r2SCAN+rVV10 predicts that Si_Ga at the 180° domain wall parallel to (11-20) in hexagonal wurtzite GaN (armchair-type inversion boundary, defect charge +1, wall area per defect 114 Å²) has a smallest Si bond length, most stable domain-wall configuration of 1.75 Å, a Bader partial charge of the silicon atom at its most favorable site at the domain wall of 3.15 e, a shortest bond length of Si in the energetically favored domain of 1.78 Å and a Bader partial charge of the silicon atom in its preferred domain of 3.14 e.